corundum (Al2O3), oxygen interstitial, charge -1, spin 1/2, about C2 symmetry, nucleus: Al with 6 O at 1.84 to 2.06 Å, 1.84 Å from the atom with the most spin, mean of 2 alike
functional: PBEsol on HSE06 geometries
remark: this charge is never the stable one
quadrupole coupling eQVzz/h of ²⁷Al: -8.00 MHz
net spin on the atom (in its Voronoi cell): -0.004 electrons